gaseous VOCl, name: chlorooxovanadium by ωB97M-V//ωB97X-D3(BJ) → V 3d character of the vertically ionized orbital 94 %, root-mean-square (RMS) radius of the orbital from which the electron is removed in vertical ionization 1.0 angstrom
a-In-Zn-O (cation ratio In:Zn = 1:5), O atom (bonded to 4 Zn; 3.91 Å from the defect) at interstitial H (charge +1; as a hydroxyl; nearest metals Zn at 2.5 Å, Zn at 2.5 Å, Zn at 2.5 Å, Zn at 2.6 Å and Zn at 2.7 Å) by r²SCAN (remark: such values missed their lab check; a learned potential made the glass; the sign means little, as η is near 1) → oxygen-17 quadrupolar coupling C_Q -1.69 MHz, quadrupole asymmetry parameter η 0.92
amorphous In-Ga-Zn-O (In:Ga:Zn = 1:4:1), Ga atom (neighbours O at 1.91, 1.91, 1.94, 1.98 and 2.00 Å; nearest metal Ga at 2.91 Å; 4.72 Å from the defect) at an O vacancy (charge +1; the missing O was bonded to 3 Ga; nearest metals Ga at 1.8 Å, Ga at 2.0 Å, Ga at 2.2 Å, Ga at 3.1 Å and Zn at 3.1 Å) by HSE06 on r²SCAN geometries (remark: not checked against measurements; a learned potential made the glass; it may ionize in a larger cell; this method's Ga and In couplings were 30 to 70% too small in two measured radicals; the isotropic part lacks core polarization; this form is never the stable one in HSE06) → ⁶⁹Ga Fermi-contact hyperfine constant 162 MHz, principal value of A(⁶⁹Ga) with the smallest magnitude 158 MHz, intermediate-magnitude principal value of the ⁶⁹Ga hyperfine tensor 158 MHz, largest-magnitude ⁶⁹Ga A-tensor principal component 169 MHz
aqueous [Co(C2O4)(OH)(H2O)3]⁻, octahedral, quartet, ligand bound by 2 carboxyl O; ligand, in any protonation state: oxalate by B3LYP-D4/C-PCM with no outer waters → minimum Co–O_carboxyl bond distance 2.103 angstrom, longest bonded Co–O(carboxy) distance 2.121 angstrom, Co–OH distance 1.955 angstrom, shortest Co–O(aqua) bond length 2.202 angstrom, longest Co–O(H2O) bond 2.227 angstrom
Gd-substituted AlN in the rocksalt structure (Gd cation-site fraction 25%), fully relaxed Al36Gd12N48 supercell, one special quasi-random structure by HSE06 on r²SCAN+rVV10 geometries (remark: the same calculation in r2SCAN+rVV10 missed its lab check) → total energy difference with respect to the wurtzite phase 406.6 meV per formula unit
Σ29 (423)[11-2] symmetric tilt grain boundary in fcc Al by r²SCAN (remark: this method missed its lab check) → grain boundary formation energy 0.658 J m-2, area-normalised excess volume 0.38 angstrom
unsupported (100) thin film of brookite-phase TiO2 with 6 cation layers, indexed using lattice constants 9.2 × 5.4 × 5.1 Å, uncoated, variable-cell relaxation in plane, as-cut area basis by r²SCAN+rVV10 (remark: not checked against measurements) → surface energy σ (mean of both faces) 1.31 J m-2, vacuum-level difference ΔE_vac between the two sides (absolute value) 0.00 eV
gas-phase reaction Ba(NMe2)2 → BaH(NMe2) + MeN=CH2 by PBE0-D3(BJ) → absolute wavenumber of the transition state's imaginary normal mode 121 cm^-1, r‡(C···H), breaking 2.726 angstrom, r‡(Ba···N), breaking 2.776 angstrom, forming Ba-H bond length in the transition state 2.334 angstrom
the Au vacancy on Al-terminated fluorite AuAl2(111), ideal cut, lowest-energy termination by r²SCAN (remark: this method missed its lab check on pure metals' adatoms; its lowest form is Al vacancy plus Al on Au's site; a lower path may exist; this ideal face wouldn't be stable in equilibrium) → saddle-point energy for migration relative to the initial site 1.46 eV, Q (E_f + Em) for the stoichiometric crystal at 300 °C 2.61 eV, saddle-point energy relative to the unreconstructed defect 0.77 eV
Ru(0001), with a full layer of H in fcc hollows, recoil ejection of H from the surface, T = 0 K, cell area A = 1.01 nm², outward recoil ⊥ surface, outermost H bound to 3 substrate Ru atoms by RPBE on r²SCAN geometries (remark: the same calculation in r2SCAN missed its lab check on differences between elements' cohesive energies) → single-point removal energy of neutral H with no geometry optimization 2.62 eV
the gas-phase dissociative ionization e⁻ + WCp2H → WCp2⁺ + H + 2 e⁻ by PBE0-D3(BJ)//ωB97X-D3(BJ) (remark: not checked against measurements) → thermochemical threshold Eth(0 K) 8.71 eV
Cu_i in a-SiCN:H ([H] = 21 at.%), charge state +2, EF at midgap, averaged over the lowest-energy site of each cell by HSE06 on r²SCAN geometries (remark: not checked against measurements; the glass is a bond-switching model; the guest binds to a flaw of the glass in some cells; an electronic state is unsure; the glass settled further in some cells) → solution energy relative to an isolated Cu atom -0.15 eV
ZrSiO4 in I41/amd, vacancy of O next to a vacancy of O, in its lowest form at each charge by HSE06 (remark: not checked against measurements) → V_rel (q = +1, EF = VBM) -2.7 Å³, ΔV_rel (q = +1, EF = EC) 1.7 Å³
pristine Mo(110), inhibitor layer of trimethoxy(phenyl)silane (bound by SiPh(OMe)3 → SiC9H13O3* + ½ H2), lateral cell area: 1.54 nm² by optB88-vdW//r²SCAN+rVV10 (remark: r2SCAN+rVV10 missed its lab check on layers' densities and losses) → saturated surface coverage, with filling stopped when sites run out or the energy gain per further molecule is more than 2.0 eV below that of the first 1.3 molecules per nm²
a-In-Ga-O (cation ratio In:Ga = 1:5), O atom (bonded to 1 In and 2 Ga; 2.58 Å from the defect) at an O vacancy holding one H (charge +1; as H on metal; the missing O was bonded to 1 In and 3 Ga; nearest metals Ga at 2.0 Å, In at 2.3 Å, Ga at 2.4 Å, Ga at 2.9 Å and In at 3.6 Å) by HSE06 on r²SCAN geometries (remark: such values missed their lab check; a learned potential made the glass) → oxygen-17 quadrupolar coupling C_Q 3.56 MHz
the gas-phase protolysis MoOCl4 + HI → MoOCl3I + HCl by transition-state theory with Eckart tunneling on CCSD(T)//ωB97X-D3(BJ) (remark: the same calculation in ωB97M-V missed its lab check on rates; its basis overbinds saddles with such heavy atoms, so the barrier is probably too low) → log10 of the high-pressure-limit rate constant (cm³ molecule⁻¹ s⁻¹) at 100 °C -19.8, log10 of the high-pressure-limit rate constant (cm³ molecule⁻¹ s⁻¹) at 200 °C -18.4, log10 of the high-pressure-limit rate constant (cm³ molecule⁻¹ s⁻¹) at 300 °C -17.4, log10 of the high-pressure-limit rate constant (cm³ molecule⁻¹ s⁻¹) at 400 °C -16.7
self-trapped holes (peroxide, charge state +2) in amorphous In-Zn-O (In:Zn = 2:1), average over VBM sites, EF at the CBM, referenced to the pristine film by HSE06 (remark: a learned potential made the glass; not checked against measurements, and a related check on crystals missed) → defect formation energy E^f[X^q] for q = +2 2.19 eV
gas-phase reaction between Al(CH3)2Cl and OH yielding Al(CH2)(CH3)Cl and H2O by abstraction by ωB97X-D3(BJ) → Hirshfeld atomic charge of aluminum in product 1 0.55 e, new O–H bond length in the second product 0.96 angstrom, MBO of the newly formed O–H bond in product 2 1.00, partial atomic charge of oxygen in the second product (Hirshfeld method) -0.33 e
capacitor at V = 0 (film: wurtzite GaN (0001), both electrodes: NbN (111) with N termination), single-domain film of 8 cation layers, sharp interfaces, rocksalt NbN electrodes strained to the film lattice by r²SCAN+rVV10 (remark: not checked against measurements) → bulk-normalized out-of-plane polarization at the film's midplane 99 %
α-AlF3 (01-12) surface with one additional AlF3 unit on it, reaction Al(CH3)3* → Al(CH3)3(g) at the added Al atom (originally bonded to 5 F), lateral cell area of 1.92 nm² by RPBE//r²SCAN+rVV10 (remark: not checked against measurements; a state may be metastable) → etch product desorption energy 0.87 eV
solid In(py)Br3, molecular crystal, orthorhombic, Pbca, Z = 8 by rev-vdW-DF2 (remark: this method missed its lab check on differences between like compounds; probably too high, as the crystal has no thermal expansion or disorder; the crystal's structure is less sure, from a coarse mesh; a very soft mode may overstate the entropy and pressure) → solid-to-vapor entropy change at 1 bar and 298 K 205 J/(mol K)
gaseous FeBr(CO)2, name: bromodicarbonyliron by binary-encounter-Bethe (BEB) theory on Hartree-Fock orbitals with an ωB97M-V threshold (remark: not checked against measurements; Hartree-Fock's electronic state may differ from DFT's; a ground state's spin is unsure) → Maxwellian electron-impact ionization rate coefficient at Te = 2 eV 3.9e-16 m³/s, Maxwellian electron-impact ionization rate coefficient at Te = 3 eV 2.8e-15 m³/s, Maxwellian electron-impact ionization rate coefficient at Te = 5 eV 1.7e-14 m³/s, Maxwellian electron-impact ionization rate coefficient at Te = 10 eV 8.1e-14 m³/s
N_O in low-density a-InGaZnO4 (5.53 g/cm³), charge +1, as N bonded to an O, with O bonded to In at 2.08 Å, Zn at 2.37 Å, and N bonded to Ga at 1.95 Å, Zn at 2.07 Å, In at 2.14 Å by r²SCAN (remark: a learned potential made the glass) → O-N bond length 1.473 angstrom, highest harmonic vibrational frequency of the defect atoms (host fixed) 849 cm^-1, Bader charge of that O -0.84 e, Bader charge of that N -0.84 e
α-Al2O3, interstitial C, total magnetization (μB): 0 for q = +2, 1 for q = +1, metastable minimum for q = +2 by r²SCAN (remark: the same atoms are lower as another defect; one charge is never the lowest (negative U)) → total mass-weighted distortion ΔQ (+2/+1) 3.24 amu^½ Å, largest atomic displacement between the +2 and +1 charge states 0.52 angstrom
amorphous Hf2Si2O5N2, reaction Hf-O + HF → Hf-F + H-O of one molecule with one Hf-O bond, at one 1.89 Å bond picked as typical, with the attacked Hf bonded to 3 O and 2 N, and the leaving O to 1 Si and 1 Hf at an angle of 157° to the bond, before the molecule comes by r²SCAN+rVV10 (remark: a learned potential made the glass) → Bader charge on the attacked Hf atom 2.54 e, partial charge (Bader) on the leaving O -1.45 e
antipolar o-ZrO2 (Pbca) with Ce substituted at 6.25% of the cation sites, εxx = εyy = -2% referred to the polar phase's (001) plane, this phase's own lowest-energy orientation, one SQS realization, Zr30Ce2O64 by r²SCAN (remark: not checked against measurements) → smallest pseudocubic lattice constant 4.997 angstrom, length of the middle pseudocubic axis 5.199 angstrom, long-axis lattice parameter of the pseudocubic cell 5.295 angstrom
Cu in Fm-3m, free-standing 1.57 nm diameter [110] nanowire, 43 atoms per repeat by r²SCAN → N_broken/N_bulk for bonds no longer than 3.03 Å in the ideal cut 14 %, fraction of undercoordinated atoms in the ideal bulk-cut structure 47 %
surface Si vacancy on Si/Ti-terminated TiSi(110) (FeB structure), ideal bulk-truncated surface by RPBE (remark: not checked against measurements; uses lower magnetic states in which it wasn't relaxed; another, rearranged cut of this plane is lower; this ideal face wouldn't be stable in equilibrium) → E_f^eff at 300 °C (relative to stoichiometric bulk) 1.63 eV
gaseous PtI3, name: platinum triiodide by ωB97M-V//ωB97X-D3(BJ) (remark: not checked against measurements) → vertical IE 8.77 eV, electron affinity (adiabatic) 4.12 eV
gaseous Al(OSiH2OSiH2OH)(CH3CH(CH3)O)(CH3) by ωB97X-D3(BJ) → permanent electric dipole moment (μ) 1.92 D
one N atom replacing one O atom in amorphous In-Ga-Zn oxide (In:Ga:Zn atomic ratio 1:1:4), where the host O had one 1.82 Å bond to Ga and two bonds to Zn of 1.90 and 1.94 Å by HSE06 (remark: a learned potential made the glass; not checked against measurements, and a related check on crystals missed; one site in one model) → O vacancy filling energy relative to ½N2 (q = 0 empty, q = -1 filled, EF at the CBM, negative if exothermic) 0.37 eV, O vacancy filling energy relative to ½N2 (q = +2 empty, q = -1 filled, EF at the CBM, negative if exothermic) -0.27 eV
isolated neutral W–Os atom pair, state: lowest found, energy reference: free atoms by scalar-relativistic PBE0 (remark: not checked against measurements; lacks spin-orbit coupling, which matters here) → V(r = 1.8 Å) -1.516 eV, V(r = 2 Å) -3.674 eV